{"formula": "Li5SbO5", "sg": "C2/m", "xc": "r2SCAN", "average Bader volume of Li [Å3]": 3.1, "average Bader volume of Sb [Å3]": 8.6, "average Bader volume of O [Å3]": 16.4}